Computed values

SiH$_{2}$I$_{2}$* dissociation to SiH$_{2}$I* and I* on CH$_{3}$CH(CH$_{3}$)O-precovered (4.4 nm⁻²), Si-terminated C54-TiSi$_{2}$(111), supercell area of 1.36 nm² | RPBE//rev-vdW-DF2 (remark: the surface itself rearranges; the layer rearranges into a lower form than its reference; an adsorbed state may be short-lived; the layer has a lower arrangement that the search missed; counts from the reactant's rearranged layer; the top may be too high, as its layer is in a higher form than the reactant's; the search may have missed a lower arrangement of the layer; getting through the layer probably has a higher barrier; no saddle, and the path may rise further; the reactant is unbound in this method, so this means little) | peak energy of the proposed reaction pathway with respect to the adsorbed reactant 2.36 eV
oxidation of SiH$_{2}$(NH$_{2}$)-H at its Si-H bond by HO$_{2}$⁻ in aqueous solution (cluster model of H-rich nitride or polysilazane), multistep oxidation in 1 M etchant with 3 extra explicit solvent waters | ωB97M-V/SMD//B3LYP-D4 (remark: this method missed its lab check; no saddle was found, so a constrained structure stands in for it) | first transition-state free energy referenced to the reactants at infinite separation (silicon–oxygen bond formation, 25 °C) 27.0 kJ/mol
breaking of the Si-N bond by H$_{2}$PO$_{4}$⁻(aq) in SiN_x modeled as the cluster Si(OH)$_{2}$F-NHSiH$_{3}$, 3 added explicit waters, c(etchant) = 1 mol/L, along the associative path | PBE0-D3(BJ)/SMD//B3LYP-D4 (remark: this method missed its lab check; the change with temperature is unreliable; ωB97M-V's Si-N barriers are far below those from measured etch rates) | lg(k/s⁻¹) per bond from Eyring theory at 80 °C and c(etchant) = 1 mol/L 6.9 | lg(k/s⁻¹) per bond from Eyring theory at 160 °C and c(etchant) = 1 mol/L 6.0
CoSi$_{2}$ (Fm$\bar{3}$m), Ar trapped at a vacancy of Co, Ar adjacent to 8 Si, incl. Co vacancy formation, μ_Ar from Ar(g), μ_Co from pure Co | r²SCAN (remark: not checked against measurements) | E$_{sol}$ (no ZPE) 8.00 eV | heat of solution with zero-point correction 8.04 eV